crystal & symmetry & functional & remark & ΔH$_{mix}$ relative to NaAgSc$_2$Te$_4$ (P4/mmm) and NaAgSc$_2$Se$_4$ (P4/mmm) [meV/atom] \\
\hline
NaAgSc$_2$TeSe$_3$ & Pmmm, orthorhombic & PET-MAD-S 1.6 (machine-learned potential) & doubtful: the cell and its end members may not have kept one structure & 24.63 \\